According to PET-OMat-S (machine-learned potential), CsAgS3 (space group C2/c, No. 15) ((001) plane strained biaxially by -1%) has a strain energy per atom of 0.291 meV atom⁻¹ and a half-trace of the in-plane stress tensor (compression negative) of -0.152 GPa.
According to r2SCAN meta-GGA, Sc4BSb2 (space group I4/mmm, No. 139) (-3% (100) biaxial strain, out-of-plane dimension fixed) (remark: doubtful) has a strain energy per atom of 28.19 meV atom⁻¹.